First-principles data

## F-terminated monoclinic HfO2(001) (7.6 bridging F/nm²), surface Hf atom (bonded to 4 O, 2 F and H, and to B of the adsorbate; 1.0 Å below the adsorbate-free surface's top heavy atom) beside reacted B2H6 (rearranged), areal coverage of 0.95 per square nanometer
r2SCAN+rVV10 results
remark: one of several forms of this termination; the surface is metastable, as it has a lower form; other products may be lower
shortest Hf–O bond length: 2.03 Å
longest Hf-O bond distance: 2.27 Å
shortest Hf–F bond length: 2.09 Å
longest Hf-F bond distance: 2.12 Å
Hf-H bond distance: 2.19 Å
distance from surface Hf to the bonded B atom of the adsorbate: 2.69 Å

## wurtzite AlN [P63mc], Pd on Al's site, charge -3, no free-carrier scattering, 1e20 defects/cm³
r2SCAN + T-matrix and Boltzmann transport results
remark: this method missed its lab check on dopants that give free carriers
average phonon-defect relaxation rate 1/τ at 2 THz, mass mismatch only: 1.3 ns⁻¹
average phonon-defect relaxation rate 1/τ at 3 THz, mass mismatch only: 11 ns⁻¹
average phonon-defect relaxation rate 1/τ at 4 THz, mass mismatch only: 83 ns⁻¹
average phonon-defect relaxation rate 1/τ at 6 THz, mass mismatch only: 170 ns⁻¹
average phonon-defect relaxation rate 1/τ at 8 THz, mass mismatch only: 59 ns⁻¹
average phonon-defect relaxation rate 1/τ at 12 THz, mass mismatch only: 67 ns⁻¹

## cobalt metal (Co) [#194], under uniaxial tension along [10-11], all other stress components relaxed
PBEsol results
initial modulus of elasticity: 297 GPa

## SiO2 on Si0.75Ge0.25(001) strained to Si, Ge atom (bonded to 3 Si at 2.36 to 2.37 Å and 1 Ge at 2.43 Å; 4.5 Å from the defect's centre; 7.7 Å into the Si0.75Ge0.25 from the other interface) at interstitial H (charge -1; 8.9 Å into the Si0.75Ge0.25 from the interface) in a stack
r2SCAN ΔSCF on HSE06 geometries results
remark: atoms' shifts narrowly missed their lab check; one small model of the interface; the alloy is an ordered stand-in
change in the same atom's Ge 2p binding energy on introducing the defect: -0.27 eV

## clean (2×2)-reconstructed GaAs(111)B surface, reaction As4(g) → As4* (adsorption of a growth species), in-plane supercell area 1.66 nm²
ωB97M-V//r2SCAN+rVV10 results
remark: not checked against measurements
Ead (< 0 for a bound adsorbate): -0.62 eV

## a-In-Ga-O (cation ratio In:Ga = 1:2), Ga atom (bonded to 4 O; to 5 O without the defect; 2.40 Å from the defect) at an O vacancy (charge 0; the missing O was bonded to 1 In and 2 Ga; nearest metals Ga at 1.5 Å, In at 1.9 Å, Ga at 2.4 Å, In at 3.2 Å and Ga at 3.6 Å)
r2SCAN results
remark: such values missed their lab check; a learned potential made the glass
⁷¹Ga NMR quadrupolar coupling parameter C_Q: 19.9 MHz
asymmetry ηQ of the quadrupole coupling tensor: 0.38

## Ge(100)-(2×1), with one SH and one H on each dimer, and every SH on the same side of the row, band of the Ge-S stretch of S bonded to Ge and Hf (mixed with the Hf-S stretch of S bonded to Ge and Hf; one mode per cell) at the reacting site after the step S-H* + Hf(NMe2)4 → S-Hf(NMe2)3* + HNMe2, 1.3 nm² cell
PBEsol results
remark: the product may have lower forms
harmonic normal-mode frequency: 394 cm^-1

## polar orthorhombic (Pca21) HfO2 with Gd on 6.25% of the cation sites and compensating vacancies on 1.56% of the O sites, clamped to the polar phase's (111) plane at 0% biaxial strain, in its own lowest orientation, one quasi-random Hf30Gd2O63 cell
HSE06 on r2SCAN+rVV10 geometries results
remark: not checked against measurements; 4f levels left out
calculated Eg (counting any defect levels): 4.9 eV

## Zr diffusion along the Σ5 (310)[001] symmetric tilt grain boundary in fcc Cu
PBEsol results
remark: the same calculation in r2SCAN missed its lab check
diffusion barrier of the Zr_CuV_Cu pair along [001]: 1.79 eV
diffusion barrier of the Zr_CuV_Cu pair along [1-30]: 2.13 eV
diffusion barrier of the Zr interstitial or interstitialcy along [1-30]: 2.09 eV

## bare Si(111), with adatoms and rest atoms (2×2), surface Si atom (bonded to 3 Si, and to S of the adsorbate; 0.2 Å above the adsorbate-free surface's top heavy atom) beside reacted H2S (split into SH (on Si) and H (on Si)), coverage 0.65 per nm²
PBEsol ΔSCF on r2SCAN+rVV10 geometries results
remark: its lab check passed, but had no case like this; the real surface's full reconstruction is left out; other products may be lower
Si 2p3/2 core ionization energy (relative to the vacuum level of the surface with no adsorbate, calibrated using one experimental peak): 104.92 eV
Si 2p3/2 core-level shift with respect to the substrate line: 0.69 eV

## gas-phase ligand exchange Rh(Me-amd)(CO)2 + GeH4 → RhH(CO)2 + GeH3N(C(CH3)(NCH3))(CH3), Me-amd: N,N'-dimethylacetamidinate
transition-state theory with Eckart tunneling on ωB97M-V//ωB97X-D3(BJ) results
remark: not checked against measurements
log10(k∞/k_coll) at 100 °C: -14.0
log10(k∞/k_coll) at 200 °C: -11.2
log10(k∞/k_coll) at 300 °C: -10.0
log10(k∞/k_coll) at 400 °C: -9.1

## nickel monosilicide (NiSi) [#62], Cd impurity, chemical-potential range limited by precipitation of the pure elements or by vacancies forming spontaneously, without other compounds as competing phases
RPBE on r2SCAN geometries results
remark: the same calculation in r2SCAN missed its lab check; this route is in doubt
equilibrium activation energy Q for diffusion via Si vacancies in the Ni-rich limit, measured from its lowest-energy site: 1.90 eV
equilibrium Ea for Si-vacancy-assisted diffusion from the ground-state site, Si-rich: 2.82 eV